Calculated properties

Formula; Case; Functional; Angle of the mode eigenvector to the crystallographic c axis at the defect's hydrogen atom [°]
low quartz (silicon dioxide); As_{Si}–Hᵢ center, charge 0, C1 symmetry, local vibrational mode: the 3rd highest of 4, in a phonon gap; r²SCAN; 73